Calculations on Mg1 S1 in No. 194 with HSE06 yield a calculated band gap of 4.04 eV.